Simulation summary

When gaseous Bi(NMe2) (name: (dimethylamido)bismuth) is calculated with ωB97M-V//ωB97X-D3(BJ) (remark: the singlet is spin-contaminated, so the true gap may differ much; a ground state's spin is unsure), the electronic energy of the singlet state with respect to the triplet state is 0.10 eV. When the reaction triazole → C2H2N3* + H* (by C-H scission; triazole = 1,2,4-triazole) on clean W(110) surface (1.13 nm² periodic slab model) is calculated with RPBE//r2SCAN+rVV10 (remark: not checked against measurements), the E(adsorbed products) − E(separated reactants) is -1.33 eV. We ran r2SCAN on one H sitting in an O vacancy of amorphous In-Zn oxide having In:Zn = 2:1 (charge: +1, H–In bonds: 1.84 Å and 2.17 Å, nearest O to H: 2.44 Å) (remark: a learned potential made the glass; this method's wavenumbers just missed their lab check) and found that its maximum harmonic vibrational wavenumber of H is 1409 1/cm and its q_Bader(H) is -0.46 e. We ran r2SCAN on vacancy-compensated antipolar Pbca-HfO2 (6.25 cation% La, 6.25 cation% Al, 3.12% of O sites vacant) (cell and ions relaxed to zero stress, single Hf28La2Al2O62 SQS cell) (remark: not checked against measurements; the polar phase is strongly distorted) and found that its E − E_Pca2_1 is -3.7 meV per formula unit. We ran a collision-limit estimate on PBE0-D3(BJ) on the gas-phase reaction LaCp2(NMe2) → LaCp2 + NMe2 (remark: not checked against measurements) and found that its log₁₀ of the upper-bound high-pressure-limit rate coefficient in s⁻¹ at 200 °C is -16.7, its log₁₀ of the upper-bound high-pressure-limit rate coefficient in s⁻¹ at 300 °C is -10.5 and its log₁₀ of the upper-bound high-pressure-limit rate coefficient in s⁻¹ at 400 °C is -6.1. We ran LAK on r2SCAN geometries on an O atom (bonded to 1 In and 2 Zn at 1.90 to 2.08 Å) in amorphous In-Zn oxide (In:Zn = 1:1) (defect-free, quenched sample 4) (remark: such values missed their lab check; a learned potential made the glass) and found that its oxygen-17 quadrupolar coupling C_Q is 3.89 MHz. When a surface Mo atom (bonded to 10 Mo, and to Cl and Al of the adsorbate; 0.1 Å above the adsorbate-free surface's top heavy atom) beside intact adsorbed AlCl3 on clean Mo(110) surface (at a coverage of 0.89/nm²) is calculated with RPBE ΔSCF on r2SCAN+rVV10 geometries (remark: its lab check passed, but had no case like this; at best metastable, as a reacted form is lower), the EB(Mo 3d5/2) (EF = 0, calibrated to one experimental line) is 227.87 eV and the ΔEB(Mo 3d5/2) relative to the substrate line is -0.03 eV. When a surface Si atom (bonded to H and 3 Si; 0.3 Å below the adsorbate-free surface's top heavy atom) beside reacted H2S (split into SH (on Si) and H (on Si)) on bare Si(100) p(2×2) surface with tilted dimers (at a coverage of 0.85/nm²) is calculated with r2SCAN+rVV10 (remark: other products may be lower), the bonded Si–H distance is 1.49 Å, the d_min(Si–Si) is 2.35 Å and the largest bonded Si–Si distance is 2.38 Å. When the reaction Si-N + H2 → Si-H + H-N of one molecule with one Si-N bond in silicon-rich hydrogenated amorphous silicon nitride (SiN:H) with 13% H (modelled as Si52N56H16) (at one 1.71 Å bond picked as typical, with the attacked Si bonded to 4 N, and the leaving N to 3 Si at angles of 105° and 117° to the bond, at the transition state) is calculated with r2SCAN+rVV10 (remark: the glass is a bond-switching model; other bonds change too; the attacked bond doesn't fully break), the net charge on the attacked Si by Bader partitioning is 3.06 e, the q_Bader(leaving N) is -2.13 e, the Bader charge of the molecule's attacking hydrogen is -0.55 e and the QTAIM charge of the transferred H atom is 0.36 e. We ran rev-vdW-DF2 on gaseous W(C6H6)2 (from the crystal with space group Pa-3, 4 formula units per primitive cell, hypothetical packing copied from the Cr analogue) and found that its permanent dipole moment is 0.00 D, its lowest harmonic frequency ω_min is 35 1/cm and its average tungsten–carbon bond length is 2.279 Å. We ran ωB97X-D3(BJ) on the gas-phase oxidative addition Ru(PhEt) + Si2H6 → Ru(PhEt)(SiH3)2 (PhEt: ethylbenzene) and found that its length of the Si-Si bond of the second reactant that undergoes reaction is 2.33 Å, its Mayer bond order of the reacting Si–Si bond in the second reactant is 0.95 and its q_Hirshfeld(Si) at the reaction site in reactant 2 is 0.2 e. We ran r2SCAN+rVV10 on a surface Si atom (bonded to 4 N; 3.6 Å below the adsorbate-free surface's top heavy atom) beside intact adsorbed Zr(NMe2)4 on amorphous Si3N4 with areal densities of 4.3 × 10¹⁴ NH2/cm² and 4.3 × 10¹⁴ NH/cm² (at a coverage of 0.86/nm²) (remark: one small patch, and a learned potential made the glass; the surface is metastable, as it has a lower form; partly dissociated, with a bond stretched by over 18%; a bond of the surface opens) and found that its minimum bond distance r_min(Si–N) is 1.73 Å and its longest Si-N bond distance is 1.78 Å. We ran binary-encounter-Bethe (BEB) theory on Hartree-Fock orbitals with an ωB97M-V threshold on gaseous SiMe(vinyl) (name: methyl(vinyl)silicon) (remark: not checked against measurements) and found that its total ionization cross section at an incident electron energy of 10 eV is 0.580 Å², its total ionization cross section at an incident electron energy of 12 eV is 1.38 Å², its total ionization cross section at an incident electron energy of 15 eV is 2.75 Å², its total ionization cross section at an incident electron energy of 20 eV is 5.36 Å², its total ionization cross section at an incident electron energy of 30 eV is 8.88 Å² and its total ionization cross section at an incident electron energy of 50 eV is 11.4 Å². When an O atom (in Br2HHfO; bonded to H and Hf; donating an H bond to O) of the adsorbed product of the step O-HfBr3* + H2O → O-HfBr2(OH)* + HBr (earlier: HfBr4 binds at O-H and loses Br as HBr) on α-cristobalite SiO2(101) slab with single (Q3) silanols at a coverage of 4.9 nm⁻² (at a coverage of 0.61/nm²) is calculated with HSE06 ΔSCF on r2SCAN+rVV10 geometries (remark: its lab check passed, but had no case like this; the product may have lower forms), the O 1s binding energy (referenced to the vacuum level of the adsorbate-free surface, calibrated to one measured line) is 536.93 eV and the ΔEB(O 1s) relative to the substrate line is -1.02 eV. We ran HSE06 on an N vacancy near the interface of Si3N4 on polar GaN surfaces (6.0 Å into the GaN from interface 2, the N face, (000-1), of GaN against Si3N4, at a site bonded to 4 Ga, Fermi level at the VBM of GaN, against N2 molecules) (remark: one site in one model; not checked against measurements) and found that its formation energy of the +3 charge state is 0.43 eV, its formation energy of the +2 charge state is 0.77 eV, its formation energy of the +1 charge state is 1.07 eV, its formation energy of the 0 charge state is 4.16 eV and its formation energy of the -1 charge state is 7.35 eV. When the reaction Co* + 2 Cl* + NMe3(g) → Co vacancy + CoCl2(NMe3)(g) at a top Co atom (originally bonded to 5 Cl) on (10-14) CoCl2 surface (in-plane supercell area: 1.49 nm2) is calculated with rev-vdW-DF2//r2SCAN+rVV10 (remark: not checked against measurements), the net reaction energy per atom removed is 0.83 eV. We ran r2SCAN+rVV10 with spin–orbit coupling on O adsorbed on free-standing monolayer 1T-SnS2 (remark: the same atoms are lower as another defect; such values missed their lab check) and found that its transition level (0/2+) above Ev is -0.02 eV, its transition level (0/2+) below Ec is 1.98 eV and its ε(+2/0) vs. vacuum is -7.13 eV. We ran optB88-vdW//rev-vdW-DF2 on the reaction Ti(C2H4)I3* → TiI3* + C2H4* on Al-terminated γ-TiAl(110) (remark: this method puts whole depositions too far uphill) and found that its ΔE_rxn (species adsorbed separately) is 0.41 eV. When a free-standing (0001) film of 10 cation layers cut from wurtzite (P63mc) GaN (2×2 cell, with 3 × (F⁻ added on the positive face and H⁺ added on the negative face) per 35 Å² cell) is calculated with r2SCAN+rVV10 (remark: not checked against measurements), the surface stress component parallel to the 6.37 Å lattice vector (positive = tensile) is 1.24 N/m, the transverse surface stress (90° to the 6.37 Å cell axis, tensile > 0) is 1.24 N/m and the magnitude of the shear component of the surface stress along the 6.37 Å axis is 0.00 N/m. We ran r2SCAN+rVV10 on anatase TiO2 (100) (bulk I41/amd, free-standing slab, 8 cation layers) (2 adsorbed NH3 per face in a 2×1 cell (72 Å²)) (remark: not checked against measurements; sensitive to the arrangement of H; the k-mesh can miss a band edge) and found that its bulk-referenced electron affinity (average of the two surfaces) is 3.60 eV. When dissociation of adsorbed C2H4 into 2 adsorbed CH2 on the Al/Co-terminated CoAl(110) surface is calculated with r2SCAN+rVV10//rev-vdW-DF2 (remark: not checked against measurements; the slab's lower magnetic state isn't used), the ΔE_rxn (species adsorbed separately) is 0.45 eV. We ran scalar-relativistic r2SCAN on the N + Ge system (two neutral atoms in free space) (lowest electronic state found, unrestricted calculation) and found that its excess of α over β electrons at an interatomic distance of 0.9 Å is 1, its excess of α over β electrons at an interatomic distance of 1 Å is 1, its excess of α over β electrons at an interatomic distance of 1.1 Å is 1, its excess of α over β electrons at an interatomic distance of 1.2 Å is 1, its excess of α over β electrons at an interatomic distance of 1.3 Å is 1 and its excess of α over β electrons at an interatomic distance of 1.4 Å is 1. When gaseous S(O)H2 (name: dihydridooxosulfur) is calculated with ωB97X-D3(BJ), the distance between S and O is 1.479 Å, the S–H distance (center to ligand) is 1.374 Å, the H-S-H bond angle is 88 ° and the bond angle ∠(H–S–O) is 109 °. When a free-standing (110) slab, 1.06 nm thick, of AlIr [Pm-3m, no. 221] (slab of 5 atomic layers, ordered N adlayer (7.9 atoms/nm²) on the top surface) is calculated with r2SCAN (remark: the adsorbed layer is unstable against desorbing as molecules), the electronic density of states D(EF) per atom of the conducting material is 0.277 states/(eV atom).